DFT results

When C$_{22}$H$_{30}$N$_4$O$_6$ (P-1, no. 2) is calculated with r²SCAN+rVV10, the elastic constant (C11) is 18.7 GPa, the elastic constant (C12) is 11.2 GPa, the elastic constant (C13) is 12.8 GPa, the elastic constant (C22) is 22.3 GPa, the elastic constant (C23) is 9.0 GPa and the elastic constant (C33) is 17.8 GPa.
We ran r²SCAN on TaV2Si6 (C222) and found that its elastic constant (C44) is 145 GPa, its elastic constant (C55) is 145 GPa and its elastic constant (C66) is 157 GPa.
When Au$_2$Ba$_2$In (C2/c, no. 15) is calculated with r²SCAN, the elastic constant (C11) is 50.0 GPa, the elastic constant (C12) is 27.7 GPa, the elastic constant (C13) is 30.3 GPa, the elastic constant (C22) is 61.0 GPa, the elastic constant (C23) is 33.8 GPa and the elastic constant (C33) is 65.9 GPa.
When CaMnPZn (P4/nmm, no. 129) is calculated with r²SCAN, the elastic constant (C11) is 98.8 GPa, the elastic constant (C12) is 34.4 GPa, the elastic constant (C13) is 24.3 GPa, the elastic constant (C33) is 86.0 GPa, the elastic constant (C44) is 14.0 GPa and the elastic constant (C66) is 29.8 GPa.